Computed values

With HSE06, we obtain for the (110) HgSb<sub>2</sub> surface (I4<sub>1</sub>/amd) (6.2 Å thick) (remark: doubtful) a density of states N(E) averaged over approximately E<sub>F</sub> ± 0.2 eV of 0.435 states/eV per atom.
Calculations on Ga<sub>5</sub>AlN<sub>5</sub>As (P3) with TASK yield an absorption edge at α = 10 μm⁻¹ of 4.239 eV, an optical reflectance for 589 nm light of 17.83 %, a n(589 nm) of 2.462, an optical extinction coefficient at a wavelength of 589 nm of 0.000, a n(193 nm) of 2.673 and an optical extinction coefficient at a wavelength of 193 nm of 1.177.
With LDA, we obtain for wurtzite aluminium arsenide an E<sub>f</sub> of -0.47 eV per atom. Measurements on AlAs (F-43m) find a formation enthalpy of -28 kcal/mol.
Calculations on a neutral W-on-Ta antisite (site 2 of 2) in Ta2WMoN4 (P3m1) (32-atom cell, from the pure elements) with PBEsol yield a formation energy E<sub>f</sub> of 1.44 eV.
With HSE06, we obtain for Mn substituting for Co (next to 2 Co and 10 Cu) in Co2PtCu5 (Cmmm) (1 in 8) a density of states N(E) averaged over approximately E<sub>F</sub> ± 0.4 eV of 0.254 states/eV per atom, a spin polarization near the Fermi level of -16.26 %, a total magnetic moment per cell of 19.2 μ_B and a maximum local spin moment of 4.352 μ_B.
Calculations on the (110) CdSn<sub>4</sub>Se<sub>5</sub> surface (I4/m) (13.2 Å thick) with HISS (remark: doubtful: it includes the strain energy of another functional's geometry) yield a surface energy σ of 0.12 J m-2.
With MACE-MPA-0 (machine-learned potential), we obtain for BaGeAs2 (I-42d) an arithmetic mean of the Voigt and Reuss shear moduli of 14.05 GPa, an E<sub>Hill</sub> of 37.86 GPa, an elastic stiffness constant C<sub>11</sub> of 91.26 GPa, an elastic stiffness constant C<sub>12</sub> of 46.75 GPa, an elastic stiffness constant C<sub>13</sub> of 26.67 GPa and an elastic stiffness constant C<sub>33</sub> of 38.76 GPa.
Calculations on Mg substituting for Zn (site 3 of 3) in SrCa2Zn9 (C2/m) (1 in 27) with SG4 (remark: doubtful: it includes the strain energy of another functional's geometry) yield a substitutional energy of 0.29 eV.
With PBEsol, we obtain for Si substituting for Ge in Sr3GeO (Imma) (1 in 8) a substitutional energy of 0.50 eV.
Calculations on the (010) SrPt<sub>2</sub>SnAs surface (P2<sub>1</sub>/m) (8.9 Å thick) with PBEsol yield a density of states N(E) averaged over approximately E<sub>F</sub> ± 0.2 eV of 0.508 states/eV per atom.
With PBEsol, we obtain for the (100) Ba<sub>2</sub>NiB<sub>2</sub>O<sub>6</sub> surface (C2/m) (12.3 Å thick) a maximum local spin moment of 1.587 μ_B.
Calculations on a lithium atom occupying a gold lattice site in LaPdAuIn (R3m) (1 out of 8) with r2SCAN yield a density of states N(E) averaged over approximately E<sub>F</sub> ± 0.4 eV of 0.561 states/eV per atom.
Calculations on a sheet of InGeTe (R-3m) (1 layer) with optB86b-vdW (remark: doubtful: it includes the strain energy of another functional's geometry) yield an E<sub>f</sub> of -0.10 eV per atom.
Calculations on the (11-20) Mo<sub>2</sub>Ru<sub>3</sub>Ni surface (P3m1) (8.1 Å thick) with HSE06 yield a work function φ of 4.19 eV.
With HSE06, we obtain for Ti<sub>2</sub>Mo<sub>2</sub>Ru (I4/mmm) a density of states N(E) averaged over approximately E<sub>F</sub> ± 0.4 eV of 0.429 states/eV per atom.
Calculations on Sn<sub>3</sub>Si<sub>5</sub>C<sub>6</sub>Ge<sub>2</sub> (P1) with LDA yield a density of states N(E) averaged over approximately E<sub>F</sub> ± 0.4 eV of 0.144 states/eV per atom.